Zn on Al's site near the interface of amorphous Al2O3 on amorphous InGa3Zn2O8, 2.0 Å into the amorphous Al2O3 from interface 2, at a site bonded to 4 O; DFT-HSE06 (remark: one site in one model; involves a charge at which the stack's own anions bond to each other; not converged with the cell's size; this method missed its lab check); ε(+1/-1) − E_VBM, a-InGa3Zn2O8 1.60 eV; EC − Et (+1/-1, a-InGa3Zn2O8) 1.26 eV; ε(+1/-1) − E_VBM, a-Al2O3 1.26 eV; EC − Et (+1/-1, a-Al2O3) 4.18 eV
N-on-O substitutional defect near the amorphous HfO2/amorphous InGa3Zn2O8 heterointerface, at a depth of 5.5 Å in amorphous HfO2 from interface 1, 4-fold coordinated by Hf; DFT-r2SCAN (remark: one site in one model; includes a wider rearrangement of the stack; not converged with the cell's size; the same calculation in HSE06 missed its lab check); ε(+5/+4) − E_VBM, a-InGa3Zn2O8 1.19 eV; ε(+4/+2) − E_VBM, a-InGa3Zn2O8 1.41 eV